First-principles data

formula & case & theory & remark & uncorrected oxygen removal energy at the stoichiometric interface with respect to O$_{2}$ at 0 K [eV per O removed] \\
\hline
shorted metal-ferroelectric-metal structure of Pca2_1 ZrO$_{2}$(111) with Ru(0001) as top and bottom electrodes & 6 cation planes thick, hcp Ru strained to fit the film, abrupt single-domain model, polarization counted from cubic fluorite, with 1/2 O removed for each outermost cation at its top interface, polarized toward the top interface & PBEsol with a finer k-mesh on r2SCAN+rVV10 geometries & not checked against measurements; includes any change in the interface's reconstruction & 3.46 \\
shorted metal-ferroelectric-metal structure of Pca2_1 HfO$_{2}$(001) with Mo(110) as top and bottom electrodes & 8 cation planes thick, bcc Mo strained to fit the film, abrupt single-domain model, polarization counted from cubic fluorite, with 1/2 O removed for each outermost cation at its top interface, polarized away from the top interface & PBEsol on r2SCAN+rVV10 geometries & not checked against measurements; includes any change in the interface's reconstruction & 4.25 \\
polar orthorhombic Hf$_{0.5}$Zr$_{0.5}$O$_{2}$(111) thin film (space group Pca2_1) with iridium (111) top and bottom electrodes shorted together & 6 cation planes thick, ordered alloy, fcc Ir strained to fit the film, abrupt single-domain model, polarization counted from cubic fluorite, with 1/2 O removed for each outermost cation at its top interface, polarized toward the top interface & PBEsol with a finer k-mesh on r2SCAN+rVV10 geometries & not checked against measurements; includes any change in the interface's reconstruction & 2.92 \\